## 2H-WSe2 (space group P63/mmc) doped with 2.0×10²¹ cm⁻³ tantalum occupying 12.5% of the tungsten sites, periodically doped bulk layered solid, neutral dopants, cell held at the pristine r2SCAN+rVV10 size and shape, no spin-orbit interaction
TASK on r2SCAN+rVV10 geometries results
remark: not checked against measurements
number of free holes contributed by each dopant atom: 1